Calculated properties

Boltzmann equation in PET-MAD, on a structure that the potential relaxed and DFT didn't gives LaOF (P4/nmm, no. 129) (temperature: 300) a coherence fraction κC/κL at 300 K (MLIP, BTE) of 3 %, a four-phonon scattering fraction for heat-carrying phonons at 300 K (BTE, MLIP) of 6 % and a phonon mean free path at which the normalized cumulative κL reaches 0.5 (BTE with an MLFF, T = 300 K) of 15.6 nm.

Boltzmann equation in PET-MAD, on a structure that the potential relaxed and DFT didn't gives Rb3PSe4 (R3c, no. 161) (temperature: 300) a coherence fraction κC/κL at 300 K (MLIP, BTE) of 53 %, a four-phonon scattering fraction for heat-carrying phonons at 300 K (BTE, MLIP) of 22 % and a phonon mean free path at which the normalized cumulative κL reaches 0.5 (BTE with an MLFF, T = 300 K) of 1.3 nm.

Boltzmann equation in PET-MAD, on a structure that the potential relaxed and DFT didn't gives AcTaO4 (Cmc2_1, no. 36) (temperature: 300) a coherence fraction κC/κL at 300 K (MLIP, BTE) of 18 %, a four-phonon scattering fraction for heat-carrying phonons at 300 K (BTE, MLIP) of 9 % and a phonon mean free path at which the normalized cumulative κL reaches 0.5 (BTE with an MLFF, T = 300 K) of 4.7 nm.

Boltzmann equation in PET-MAD, on a structure that the potential relaxed and DFT didn't predicts that KLaSe2 (Fd-3m) (temperature: 300) has a coherence fraction κC/κL at 300 K (MLIP, BTE) of 11 %, a four-phonon scattering fraction for heat-carrying phonons at 300 K (BTE, MLIP) of 8 % and a phonon mean free path at which the normalized cumulative κL reaches 0.5 (BTE with an MLFF, T = 300 K) of 21.6 nm.